Calculated properties

* HfSeTe, iodine-on-tellurium substitution in a sheet, 14.3% I: PBEsol (remark: doubtful) workfunction 4.5 eV
* HfIn2N3 (Immm): PET-OMat-S (machine-learned potential) (remark: doubtful: the cell and its end members may not have kept one structure) energy relative to the composition-weighted average of HfN and InN in their Fm3̄m forms 149.6 meV atom⁻¹
* rhombohedral AlBN₂ (R3m), (112̄0) slab, 4.3 Å film: HSE06@PBE electron affinity χ 3.3 eV
* monoclinic In₆Se₅S (Cm): PBE+D3(BJ) volume 29 Å3/atom
* Hf2S3Se (Cm), sheet, 1 layer: r²SCAN+D3(BJ) cleaving energy 0.3 J m⁻²
* monoclinic InGaS₃ (Cm), (010) slab, 7.7 Å film: r²SCAN (remark: doubtful: it includes the strain energy of another functional's geometry) surface energy 0.4 J m⁻²
* Si8GeC7 (Pm): GFN1-xTB (tight binding) average DOS within approximately ±0.4 eV of the Fermi level 0.112 states/eV per atom
* rhombohedral Ni₄AuCuSn₂ (R3̄m), lithium-on-nickel substitution (next to 3 Au, 1 Cu, 6 Ni and 4 Sn), 1 in 16: PBEsol average DOS within approximately ±0.4 eV of the Fermi level 0.508 states/eV per atom
* monoclinic Pb₆S₃SeTe₂ (P2/m), (110) slab, 7.6 Å film: PBE0@PBE calculated lowest direct bandgap 1.984 eV
* NaCl-type magnesium selenide, (001) slab, 10.9 Å film: r²SCAN mean NN distance 2.671 Å, film thickness measured between the outermost atomic centers 8.402 Å, shortest nearest-neighbor distance 2.615 Å
* Sb4Se2STe3 (P1): HSE06+D3(BJ) calculated band-gap energy 0.3 eV
* indium antimonide-I, (110) slab, 11.7 Å film: LDA (remark: doubtful: it includes the strain energy of another functional's geometry) surface energy 0.5 J m⁻²